With DFT-r2SCAN, we obtain for Sc6SnSe5 [C2/m] a perceptual lightness L* of 68, a CIE 1976 a* coordinate of -3, a b* of 2 and a chroma C* of 4.

With DFT-r2SCAN, we obtain for Hf₆In₂Zn [P-62m, no. 189] a nearest-neighbour bond length d(Hf–Zn) of 2.70 Å and a nearest-neighbour bond length d(Hf–In) of 3.01 Å.

Calculations on CuNi₄Sc₅ [P4/mmm, no. 123] with DFT-r2SCAN yield a perceptual lightness L* of 64, a CIE 1976 a* coordinate of 6, a b* of -3 and a chroma C* of 6.

With r2SCAN+rVV10, we obtain for GeLa₂S₅ [P2₁/c, no. 14] a number of 3p electrons per sulfur atom in filled states of 4.7 and an occupied S 3p band center relative to the valence band maximum of -1.89 eV.

Calculations on BaCu(PO4)F [P212121] with DFT-r2SCAN yield a compression modulus of 85 GPa.

With DFT-r2SCAN, we obtain for Li2La2Ge3 [Cmcm] a ρλ along the worst axis of 173 ×10⁻¹⁶ Ω m².

Calculations on FrCuNpTe3 [Cmcm] with r2SCAN+rVV10 yield an average Bader charge of Fr of 0.78 e, an average Bader charge of Cu of 0.18 e, an average Bader charge of Np of 1.68 e and an average Bader charge of Te of -0.88 e.

Calculations on Fe₃MgMn₃P₄ [P-6m2, no. 187] with DFT-r2SCAN yield a nearest-neighbour bond length d(Fe–P) of 2.25 Å, a nearest-neighbour bond length d(Mn–P) of 2.39 Å and a nearest-neighbour bond length d(Mg–P) of 2.66 Å.

Calculations on cubic K₃Sb with r2SCAN+rVV10 yield a number of 3p electrons per potassium atom in filled states of 6.0, an occupied K 3p band center relative to the valence band maximum of -14.78 eV, a number of 5s electrons per antimony atom in filled states of 1.8, an occupied Sb 5s band center relative to the valence band maximum of -7.20 eV, a number of 5p electrons per antimony atom in filled states of 4.8 and an occupied Sb 5p band center relative to the valence band maximum of -0.33 eV.

Calculations on AgNO₃ [R3c, no. 161] with DFT-r2SCAN yield a shear elastic modulus of 7.9 GPa, a Young modulus of 21.9 GPa, a Poisson's ratio of 0.39, a ρ_calc of 4.49 g cm⁻³, a bulk modulus of 28.2 GPa and an elastic anisotropy index Aᵁ of 2.9. Measurements on AgNO3 (Pbca) find a bulk modulus of 28.8 GPa. Measurements on AgNO3 (orthorhombic, Pbca) find a density of 4.352 g/cm³ (293 K).

Calculations on Ir₂Sb₂VY [Pmn2₁, no. 31] with DFT-r2SCAN yield an electron effective mass along [100] of 0.89 m_0, an electron effective mass me* along the c direction of 1.1 m_0 and a conduction-band effective mass along b of 8.8 m_0.

With DFT-r2SCAN, we obtain for Ca2Ag3Ga2 [C2/m] an absorption cross section per unit volume of a small sphere in water from 400 to 700 nm of 25 μm²/μm³ and an absorption cross section per unit volume of a small sphere in water from 700 to 1350 nm of 4.1 μm²/μm³.

With DFT-r2SCAN, we obtain for GeMnZr [P4/nmm, no. 129] a Mn quadrupolar coupling constant CQ (absolute value) of 3.66 MHz, a Mn NQR frequency ν_NQR (highest line) of 1.10 MHz, an electric field gradient Vzz at Ge of 1.61 ×10²¹ V/m², a ηQ(Ge) of 0.00, a Ge quadrupolar coupling constant CQ (absolute value) of 7.63 MHz and a Ge NQR frequency ν_NQR (highest line) of 1.27 MHz.

With r2SCAN+rVV10, we obtain for As₅La₇Te [Cmcm, no. 63] an electric field gradient Vzz at Te of 5.69 ×10²¹ V/m² and a ηQ(Te) of 0.52.

With DFT-r2SCAN, we obtain for Ga₂IrLaPd [P4/nmm, no. 129] a number of 5d electrons per lanthanum atom in filled states of 2.0, a band center ε_5d − EF of occupied La states of -2.78 eV, a number of 4f electrons per lanthanum atom in filled states of 0.2, a band center ε_4f − EF of occupied La states of -1.91 eV, a number of 5d electrons per iridium atom in filled states of 8.1 and a band center ε_5d − EF of occupied Ir states of -2.57 eV.

Calculations on S₃SiY [P2₁/c, no. 14] with DFT-r2SCAN yield a shear elastic modulus of 25.7 GPa, a Young modulus of 66.6 GPa, a Poisson's ratio of 0.29, a ρ_calc of 3.31 g cm⁻³, a bulk modulus of 51.7 GPa and an elastic anisotropy index Aᵁ of 1.0.

With r2SCAN+rVV10, we obtain for C₈H₁₂N₆NiO₂S₂ [P2₁/c, no. 14] a formation energy of -0.09 eV per atom.

With DFT-r2SCAN, we obtain for Sr2MgS3 [Pnma] an energy above the hull (EAH) of 58 meV/atom, an energy of cohesion of 4.50 eV per atom and a ρ_calc of 3.32 g cm⁻³.

Calculations on La₂PdSn₄ [Amm2, no. 38] with DFT-r2SCAN (remark: metallic, and in good metals electrons carry most of the heat) yield a K/G of 1.94, a longitudinal sound velocity of 3.84 km/s, a S-wave velocity VS of 2.12 km/s, a Debye sound velocity vD of 2.36 km/s, a Debye temp. of 233 K and an amorphous limit of the lattice thermal conductivity of 0.49 W/mK.

Calculations on As₂HfTe₂Ti [Imm2, no. 44] with DFT-r2SCAN yield a compression modulus of 86 GPa.

Calculations on LaNi4P3 [P4/mmm] with DFT-r2SCAN yield a ħω_p (intraband, unscreened) of 4.33 eV, a smallest principal Drude plasma energy ħω_p of 3.36 eV, an energy of the lowest plasmon mode of 16.64 eV, a plasmonic quality factor −ε1/ε2 at 633 nm of 0.43, a solar absorptivity of the opaque material of 39 % and a fraction of daylight transmitted by a 10-nm-thick film of 39 %.

Calculations on BFeMn [Pmma, no. 51] with DFT-r2SCAN yield a volume of 9.6 Å^3/atom.

With DFT-r2SCAN, we obtain for Ba₂Ga₃Pt [Fmmm, no. 69] an electronic density of states N(EF) with SO coupling of 0.54 per eV per atom.

Calculations on Al₄GaNi₅ [P4/mmm, no. 123] with DFT-r2SCAN yield an ε″ (interband, 3 eV) of 11 and an ε″ (interband, 5 eV) of 8.3.